When BaCu2In [R-3m] is calculated with HSE06, the elastic Debye temperature is 196.9 K.